First-principles data

1. ZnAgPS4 (space group I-4): PBE, averaged at 300 K average effective mass of holes 1.12 mₑ
2. Ca2BN5 (space group C2/m): DFT-HSE06 calculated minimum direct band gap 4.06 eV, theoretical density 2.15 g/cm3, ΔE vs. competing phases 64 meV/atom
3. ordered Hf0.5Zr0.5Tc2 (space group F-43m): DFT-PBEsol logarithmically averaged phonon energy ħω_log 13.9 meV, London penetration depth λL in the clean limit 57 nm, superconducting coherence length in the clean limit 11 nm, superconducting gap variation over the Fermi surface 30 %, twice the first moment of the Eliashberg function α²F(ω) 386 meV²
4. PtLi2N2 (space group P-3m1): DFT-r2SCAN high-frequency dielectric constant ε∞ 9.54
5. RhTcYB2 (space group Fdd2): DFT-r2SCAN average volume per atom 14.5 A^3/atom
6. SnNaSbTe3 (space group P3m1): r2SCAN+rVV10 average volume per atom 31.5 A^3/atom
7. Na2H2SeS (space group Pmc21): DFT-HSE06 calculated minimum direct band gap 4.00 eV
8. SnIrLi2 (space group F-43m): DFT-PBEsol logarithmically averaged phonon energy ħω_log 11.9 meV, twice the first moment of the Eliashberg function α²F(ω) 164 meV²